Crystal	Symmetry	System	Functional	Remark	Result
tetragonal (P42/nmc) ZrO2 with Gd on 6.25% of the cation sites, Ti on 3.12% of the cation sites and compensating vacancies on 1.56% of the O sites	-	stress-free, one quasi-random Zr29Gd2TiO63 cell	r²SCAN+rVV10	this method missed its lab check	mean static dielectric constant at fixed strain 37.9; lowest eigenvalue of the clamped static dielectric tensor 21.7; intermediate principal low-frequency dielectric constant at constant strain, ionic plus electronic 42.3; highest principal static k value at fixed strain 49.7
bixbyite Y2O3	-	silicon interstitial (Si_i)	DFT-HSE06	a lower state may be missing; the host's gap may be too narrow; this method missed its lab check	(4+/2+) level relative to the valence band maximum 3.57 eV; (4+/2+) level's depth below the conduction band minimum 2.09 eV; (2+/0) level relative to the valence band maximum 4.21 eV; (2+/0) level's depth below the conduction band minimum 1.44 eV; (0/2-) level relative to the valence band maximum 4.87 eV; (0/2-) level's depth below the conduction band minimum 0.78 eV
GeAsSe	Pnna	interstitial Si	DFT-HSE06	a further charge may be stable; a lower state may be missing; the guest may have taken a host atom's site; this method missed its lab check	lowest stable net charge 0.00 e
H-transfer step from adsorbed CHCHCCHCHC to the Ru(10-11) surface, CHCHCCHCHC* → CCHCHCCHC* + H*	-	-	harmonic transition-state theory on optB88-vdW//rev-vdW-DF2	the same calculation in rev-vdW-DF2 missed its lab check on barriers	log10(k_1/s⁻¹), forward step, T = 200 °C 9.0; log10(k_1/s⁻¹), forward step, T = 300 °C 9.8; log10(k_1/s⁻¹), forward step, T = 400 °C 10.3; log₁₀(k_−1/s⁻¹), reverse step, per site with θ = 1 for each reacting adsorbate, T = 300 °C 5.0
gaseous LaBr	-	name: lanthanum monobromide	binary-encounter-Bethe (BEB) theory on Hartree-Fock orbitals with an ωB97M-V threshold	not checked against measurements; its ionization threshold is unsure; Hartree-Fock's electronic state may differ from DFT's; a ground state's spin is unsure; spin-contaminated	Maxwellian electron-impact ionization rate coefficient at T_e = 2 eV 4.7e-15 m³/s; Maxwellian electron-impact ionization rate coefficient at T_e = 3 eV 1.7e-14 m³/s; Maxwellian electron-impact ionization rate coefficient at T_e = 5 eV 5.3e-14 m³/s; Maxwellian electron-impact ionization rate coefficient at T_e = 10 eV 1.5e-13 m³/s
substitutional Fe on the Se site in freestanding 2H-MoSe2 monolayer	-	-	DFT-HSE06	a hybrid suits the metal reservoir poorly; not checked against measurements	formation energy when neutral (from bcc Fe and solid Se) 3.21 eV
gas-phase reaction InMe2(NiPr2) → InHMe2 + iPrN=CMe2	-	-	PBE0-D3(BJ)	-	modulus of the imaginary harmonic frequency of the transition structure 754 cm⁻¹; transition-state C-H bond length (bond being broken) 1.637 Å; transition-state In-N bond length (bond being broken) 2.291 Å; d_TS(In-H), forming bond 1.898 Å
Si	-	platinum–oxygen complex (Pt_Si–O_i), charge -1, spin 1/2, about Cs symmetry, nucleus: Si with 1 Pt at 2.34 Å and 3 Si at 2.34 to 2.36 Å, 2.34 Å from the atom with the most spin, mean of 2 alike	r²SCAN on HSE06 geometries	sensitive to the k-mesh	net spin within the atom's Voronoi cell 0.148 electrons
H-transfer step from adsorbed CH3CH(CH3)NC(CH3)N to the Cu(111) surface, CH3CH(CH3)NC(CH3)N* → CH3C(CH3)NC(CH3)N* + H*	-	-	rev-vdW-DF2	-	breaking C-H bond distance at the TS 1.68 Å; transition-state imaginary-mode wavenumber with immobile slab atoms, sign dropped 770 cm⁻¹; net charge on the adsorbate at the saddle point (Bader partitioning) -0.75 e; zero-point energy correction to the forward activation energy -0.21 eV
gas-phase protonolysis TS for NbF5 + CH3OH → Nb(CH3O)F4 + HF	-	on the singlet surface	ωB97X-D3(BJ)	-	breaking Nb–F bond length 2.21 Å; Mayer bond order of the breaking Nb–F bond 0.40; breaking H–O bond length 1.31 Å; Mayer bond order of the breaking H–O bond 0.34; d(Nb–O) of the forming bond 2.01 Å; Mayer bond index for the forming Nb-O bond 0.70
Al8Mo3	C2/m	Al–vacancy pair on the Mo sublattice, β = 101°	DFT-r2SCAN	not checked against measurements; a lower path may exist; uses lower magnetic states in which it wasn't relaxed	ΔV_m along a 6.9 Å³; absolute value of the saddle-point imaginary phonon frequency for diffusion along a 4.8 THz
GaN	-	arsenic–vacancy complex (As_N–V_N), ground-state structure at each charge state q	DFT-r2SCAN	not checked against measurements	relaxation volume of the defect with charge -1, electron chemical potential at the VBM 15.2 Å³; relaxation volume in charge state -1 with the Fermi level at the conduction band minimum 9.5 Å³; sensitivity of the defect formation energy to biaxial tensile strain in the (001) plane, charge state -1, electron chemical potential at the VBM -195 meV/%; strain sensitivity of the defect formation energy under [100] uniaxial tensile stress, signed minimum over orientations (q = -1, Fermi level at VBM) -115 meV/%; maximum strain derivative of the defect formation energy over orientations, uniaxial tension along [100], charge state -1, Fermi level at the VBM 33 meV/%
the reaction CH* → C* + H* on Al-terminated γ-TiAl(110)	-	-	harmonic transition-state theory on r²SCAN+rVV10//rev-vdW-DF2	the same calculation in rev-vdW-DF2 missed its lab check on barriers; the slab's lower magnetic state isn't used	log10(k_1/s⁻¹), forward step, T = 200 °C 1.2; log10(k_1/s⁻¹), forward step, T = 300 °C 3.2; log10(k_1/s⁻¹), forward step, T = 400 °C 4.7; log₁₀(k_−1/s⁻¹), reverse step, per site with θ = 1 for each reacting adsorbate, T = 300 °C 2.6
O in place of N at the 180° domain wall on (10-10) in wurtzite AlN	-	the zigzag inversion boundary IDB*, at +4% biaxial strain across the polar axis, charge +1, one defect per 94 Å² of wall	HSE06 on r²SCAN+rVV10 geometries	not checked against measurements; uncorrected for its images' field, which can attract the wall	defect binding energy at the domain wall, where positive values favor binding 0.101 eV; magnitude of ΔE between the domains on either side of the wall 0.000 eV
gaseous TiOCl	-	name: chlorooxotitanium	binary-encounter-Bethe (BEB) theory on Hartree-Fock orbitals with an ωB97M-V threshold	not checked against measurements; its ionization threshold is unsure; Hartree-Fock's electronic state may differ from DFT's	maximum total EI cross section 8.25 Å²; electron energy at the peak of the ionisation cross section 78 eV
amorphous multicomponent oxide with In, Ga and Zn cations in a mole ratio of 1:1:2	-	Ga atom (with a share of the trapped electrons; neighbours O at 1.90, 1.93 and 2.14 Å; nearest metal Ga at 2.55 Å; 1.46 Å from the defect) at an O vacancy (charge 0; the missing O was bonded to 2 Ga and 1 Zn; nearest metals Ga at 1.5 Å, Ga at 1.8 Å, Ga at 3.2 Å, Zn at 3.3 Å and Zn at 3.4 Å)	DFT-r2SCAN	a learned potential made the glass; includes a lasting rearrangement of the glass	defect-induced increase in the s-electron population of the atom's sphere 0.13
graphite(0001)	-	one impact of a neutral 14 eV Ar atom, incident at 45° from the normal, on a line that passes 2.00 Å from C at the top and 1.01 Å from C at the top, slab at 0 K	r²SCAN molecular dynamics	one trajectory, not a mean	maximum penetration depth of Ar below the topmost surface atom (negative if above it) -1.61 Å; projectile–C d_min over the whole run 2.04 Å; max. recoil energy (target C atoms) 1.36 eV
short-circuited Fe(001)/BaTiO3(001)/Fe(001) capacitor with a tetragonal P4mm film	-	17 cation planes with BaO outermost, Fe in the bcc structure strained to the film's in-plane cell, sharp-interface monodomain model	PBEsol with a finer k-mesh on r²SCAN+rVV10 geometries	the same calculation in HSE06 missed its lab check; sensitive to the k-mesh; carriers spilled into the film in r2SCAN+rVV10, so barriers and fields reflect a pinned band edge, not the interface	n-type Schottky barrier with polarisation pointing away from the interface -0.15 eV; n-type Schottky barrier with polarisation pointing towards the interface -0.22 eV; φ_Bp at the interface where P points from the electrode into the film 1.95 eV; Schottky barrier for holes Φ_Bp (P toward the contact) 2.03 eV
intermediate local minimum on the PES of the gas-phase insertion MoOCl3 + SiCl2 → MoO(SiCl3)Cl2	-	doublet, with both the old and the new bonds	ωB97M-V//ωB97X-D3(BJ)	not checked against measurements	relative enthalpy ΔH at 298 K (isolated reactants taken as zero) -122.6 kJ mol⁻¹
tetragonal P42/nmc Hf0.5Zr0.5O2 with Si substituting 6.25% of the cations	-	on a (111) polar-phase template at -2% epitaxial strain, in its own energetically favored orientation, one Hf15Zr15Si2O64 quasirandom configuration	r²SCAN+rVV10	the tetragonal cell is distorted, and is tetragonal only on average	effective CN of Si 4.0; mean Si bond length 1.668 Å; effective CN of Hf 6.3; mean Hf bond length 2.113 Å; effective CN of Zr 6.7; mean Zr bond length 2.145 Å
amorphous SiO2 with one OH group to six Si (modelled as Si36O75H6)	-	reaction Si-OH + HCl → Si-Cl + H2O of one molecule with one Si-OH bond, at one 1.62 Å bond picked for a low product, with the attacked Si bonded to 4 O, and the leaving O to 1 H and 1 Si at an angle of 124° to the bond	r²SCAN+rVV10	barely checked against measurements; the glass is a bond-switching model; probably about 0.2 eV too low, to judge by coupled cluster on molecules	saddle-point energy (isolated molecule + pristine glass taken as zero) 0.77 eV; energy barrier relative to the most stable pre-reaction complex at the bond 1.06 eV
Ti(N(CH3)2)2Cp adsorbed on Al-terminated Al3Ti(110)	-	-	RPBE//rev-vdW-DF2	the same calculation in rev-vdW-DF2 missed its lab check	reaction energy to form it from solid titanium and gaseous CH4, NH3 and H2 9.55 eV
gas-phase silylation Pt(acac)2 + Si2H6 → Pt(SiH3)(acac) + SiH3OC(CH3)(CHC(CH3)(O))	-	acac: acetylacetonate	PW6B95-D3(BJ)//ωB97X-D3(BJ)	not checked against measurements; a species has a lower, rearranged form	ΔH_r(T = 298 K) 58.6 kJ mol⁻¹
monoclinic (P21/c) Hf0.5Zr0.5O2 with Ti on 6.25% of the cation sites	-	clamped to the polar phase's (001) plane at +1% biaxial strain, in its own lowest orientation, one quasi-random Hf15Zr15Ti2O64 cell	r²SCAN+rVV10	-	effective CN of O 3.4; mean O bond length 2.133 Å
(1 0 0) NiSi surface	Pnma	MnP-type structure, axes b < a < c, 15.3 Å slab, cut between atomic planes 0.87 Å apart, with Ni outermost on one side and Si on the other, reconstructed in a cell of 5.56 × 6.69 Å, on the side cut with Ni outermost, for the Si atom 0.03 Å below the outermost atom	DFT-r2SCAN	r2SCAN probably overstates the clean faces' magnetism	q_Bader 0.25 e; shortest silicon-nickel distance 2.206 Å
ionization of the monoanion [WF6(OH)]⁻ to the dianion [WOF6]²⁻ and H⁺ in aqueous media	-	-	ωB97M-V/C-PCM//B3LYP-D4 with no outer waters and a literature proton hydration energy	the same calculation in ωB97M-V/SMD missed its lab check	acidity constant pK_a at 25 °C -8.5
HBr adsorbed on α-cristobalite SiO2(101) with 2.4 OSiMe3 and 2.4 OH per nm²	-	coverage 0.61 per nm², intact	r²SCAN+rVV10	one of several forms of this termination	net QTAIM charge of the adsorbate 0.00 e; E_vac(after adsorption) − E_vac(before adsorption) 0.10 eV
atomic H adsorbed on hydroxylated monoclinic HfO2(-111), with 2.3 terminal OH, 2.3 bridging OH and 2.3 H2O per nm²	-	θ = 0.76 nm⁻²	RPBE-D3//r²SCAN+rVV10	not checked against measurements	adsorption energy (negative if bound) -0.37 eV; adsorption energy referenced to half a gas-phase H2 molecule 1.92 eV
amorphous Ga2O3	-	O atom (bonded to 3 Ga; 3.53 Å from the defect) at an O vacancy holding two H (charge 0; as two H on metals; the missing O was bonded to 3 Ga; nearest metals Ga at 1.8 Å, Ga at 1.8 Å, Ga at 2.5 Å, Ga at 3.1 Å and Ga at 3.5 Å)	HSE06 on r²SCAN geometries	such values missed their lab check; a learned potential made the glass	oxygen-17 quadrupolar coupling C_Q 6.18 MHz
clean (100) surface of TiN	-	reaction C4H12NSi* + H2 → C4H13NSi + H* at a full inhibitor layer of bis(dimethylamino)dimethylsilane (bound by SiMe2(NMe2)2 → SiC4H12N* + C2H6N*; 1.1 per nm²), lateral cell area 1.78 nm², under 10 Pa of gas	transition-state theory on rev-vdW-DF2//r²SCAN+rVV10	r2SCAN+rVV10 missed its lab check on layers' densities and losses; its electronic state is in doubt; other bonds change too	Arrhenius parameter E_a for the rate constant from the adsorbed state at 250 °C 2.27 eV; log10 of the first-order rate constant for reaction of the adsorbed species, in s⁻¹, at 250 °C -8.7; log10 of the back-reaction rate constant in s⁻¹ at 250 °C -1.1; E_A (Arrhenius) for volatile product desorption at 250 °C 0.92 eV; log10 k_des (k_des in s⁻¹) for the gaseous product at 250 °C 10.0; log10 of the reaction probability per surface collision at 250 °C -24.6
Y/Cl co-substituted anatase TiO2 with 1 Y on the Ti sublattice and 1 Cl on the O sublattice per 16 f.u.	-	zero-stress geometry in Pm, lowest-energy atomic arrangement found, directions of the perfect anatase cell, taking a ≤ b	DFT-PBEsol	the same calculation in PBEsol on the r2SCAN+rVV10 structure missed its lab check	optical relative permittivity parallel to a 6.43; high-frequency dielectric constant along b 6.41; optical dielectric constant along the c axis 6.05
aqueous conversion of [VO(O2)(OH)(H2O)3] (distorted pentagonal bipyramidal, singlet, ligand bound by 2 O) to [VO(HO2)(OH)2] (tetrahedral, singlet, ligand bound by 1 O, protonated at O)	-	balanced by liquid water; ligand, in any protonation state: peroxide	ωB97M-V/SMD//B3LYP-D4 with no outer waters	not checked against measurements	Gibbs energy change under standard-state conditions at 25 °C -26.1 kJ mol⁻¹